TiN(100), initially bare, with N swapped for 2 O at 1.4 nm⁻², recoil ejection of TiO2 from the surface, single trajectory, E_recoil = 13.15 eV, TiO2 with its bridging ligands kicked collectively along the outward normal, 4 Ti–N + 4 O–Ti bonds to the surface, Ti depth 1.65 Å below the top atom, cell area 0.71 nm², 0 K; r2SCAN molecular dynamics; force pulling the TiO2 back (at 9.37 fs) 4.15 eV/Å; force pulling the TiO2 back (at 19.65 fs) 5.07 eV/Å; force pulling the TiO2 back (at 31.22 fs) 4.54 eV/Å; force pulling the TiO2 back (at 44.32 fs) 3.18 eV/Å; force pulling the TiO2 back (at 59.04 fs) 1.85 eV/Å; force pulling the TiO2 back (at 77.97 fs) 2.27 eV/Å